Simulation summary

Sc2In2GaN5 in C2/m, (100) surface, 13.8 Å film by r²SCAN+rVV10 => electron work function 5.3 eV
Sr2Pd in I4/mcm, (100) surface, 14.9 Å film by PBEsol => electron work function 2.4 eV